| Compound | Case | Functional | Remark | Result |
|---|---|---|---|---|
| InGaZnO4 (amorphous, quench rate = 3 K/ps) | Zn atom (bonded to 4 O; 2.51 Å from the defect) at interstitial H (charge -1; as H on metal; nearest metals Zn at 1.8 Å, In at 1.9 Å, Zn at 2.5 Å, In at 3.4 Å and Zn at 3.5 Å) | LAK on r²SCAN geometries | such values missed their lab check; a learned potential made the glass; usually not the lowest form at this charge; includes a lasting rearrangement of the glass | ⁶⁷Zn NMR quadrupolar coupling parameter C_Q -16.1 MHz |
| a-InGaZnO (In:Ga:Zn = 1:1:4) | Zn atom (bonded to 5 O; 2.80 Å from the defect) at interstitial H (charge -1; as a hydroxyl; nearest metals Ga at 2.5 Å, In at 2.5 Å, In at 2.6 Å, In at 2.7 Å and Zn at 2.8 Å) | LAK on r²SCAN geometries | such values missed their lab check; a learned potential made the glass; it may ionize in a larger cell; metals trap two of the electrons, and in HSE06 such forms are almost never as stable as charge +1; includes a lasting rearrangement of the glass | ⁶⁷Zn NMR quadrupolar coupling parameter C_Q 9.0 MHz |
| amorphous Ga-Zn mixed oxide with a molar Ga-to-Zn ratio of 1:2 | Zn atom (bonded to 4 O; 2.37 Å from the defect) at interstitial H (charge -1; as a hydroxyl; nearest metals Zn at 2.4 Å, Ga at 2.4 Å, Zn at 2.4 Å, Zn at 2.7 Å and Zn at 2.7 Å) | DFT-r2SCAN | such values missed their lab check; a learned potential made the glass; metals trap two of the electrons, and in HSE06 such forms are almost never as stable as charge +1 | ⁶⁷Zn NMR quadrupolar coupling parameter C_Q 33.1 MHz; quadrupolar asymmetry parameter ηQ 0.78 |
| amorphous In-Ga-Zn oxide (In:Ga:Zn = 1:3:6) | Zn atom (bonded to 4 O; 2.37 Å from the defect) at an O vacancy holding one H (charge -1; as H on metal; the missing O was bonded to 1 In, 2 Ga and 1 Zn; nearest metals Ga at 1.7 Å, Ga at 1.7 Å, Zn at 1.9 Å, In at 2.6 Å and Ga at 3.2 Å) | LAK on r²SCAN geometries | such values missed their lab check; a learned potential made the glass; metals trap two of the electrons, and in HSE06 such forms are almost never as stable as charge +1 | ⁶⁷Zn NMR quadrupolar coupling parameter C_Q 36.7 MHz |
| amorphous In-Zn mixed oxide with a molar In-to-Zn ratio of 1:3 | Zn atom (bonded to 4 O; 3.84 Å from the defect) at interstitial H (charge -1; as H on metal; nearest metals Zn at 1.6 Å, Zn at 1.8 Å, In at 2.2 Å, Zn at 2.6 Å and Zn at 3.4 Å) | LAK on r²SCAN geometries | such values missed their lab check; a learned potential made the glass; usually not the lowest form at this charge; includes a lasting rearrangement of the glass | ⁶⁷Zn NMR quadrupolar coupling parameter C_Q 12.2 MHz |
| a-InGaZnO (In:Ga:Zn = 5:1:6) | Zn atom (bonded to 4 O; 3.96 Å from the defect) at interstitial H (charge -1; as H on metal; nearest metals Ga at 1.6 Å, Ga at 2.4 Å, Zn at 2.4 Å, Zn at 2.9 Å and In at 3.2 Å) | LAK on r²SCAN geometries | such values missed their lab check; a learned potential made the glass; usually not the lowest form at this charge | ⁶⁷Zn NMR quadrupolar coupling parameter C_Q 13.0 MHz |
| a-InGaZnO (In:Ga:Zn = 2:1:1) | Zn atom (bonded to 4 O; 3.49 Å from the defect) at an O vacancy (charge 0; the missing O was bonded to 2 Ga and 1 Zn; nearest metals Zn at 1.5 Å, Ga at 1.6 Å, Ga at 2.3 Å, Ga at 2.5 Å and Ga at 3.4 Å) | HSE06 on r²SCAN geometries | such values missed their lab check; a learned potential made the glass; the sign means little, as η is near 1 | ⁶⁷Zn NMR quadrupolar coupling parameter C_Q 6.0 MHz |
| a-InGaZnO (In:Ga:Zn = 1:1:2) | Zn atom (bonded to 4 O at 1.90 to 2.07 Å), defect-free, quenched sample 2 | HSE06 on r²SCAN geometries | such values missed their lab check; a learned potential made the glass | ⁶⁷Zn NMR quadrupolar coupling parameter C_Q -20.9 MHz |